DFT results

Calculations on the recoil ejection of HfBr from the surface of initially bare monoclinic HfO2(-111), then modified (added HBr: 0.8 per nm²) (kick along the outward normal to the group HfBr as a whole with ligands that it shared with its neighbours, which has 6 Hf-O and 2 Br-Hf bonds to the surface and whose Hf lies 2.03 Å below the highest atom, 1.31 nm² cell at 0 K, one trajectory after a recoil of 22.89 eV, the departing fragment being the kicked atoms with any ligands that hung on them, less any that have broken away) with r2SCAN molecular dynamics yield a restoring force acting on the outgoing fragment, t = 116.8 fs of 4.57 eV/Å, a restoring force acting on the outgoing fragment, t = 142.3 fs of 0.75 eV/Å, a restoring force acting on the outgoing fragment, t = 169.3 fs of 1.24 eV/Å, a restoring force acting on the outgoing fragment, t = 200.8 fs of 0.25 eV/Å, a restoring force acting on the outgoing fragment, t = 233.8 fs of 0.31 eV/Å and a restoring force acting on the outgoing fragment, t = 269.8 fs of 2.73 eV/Å.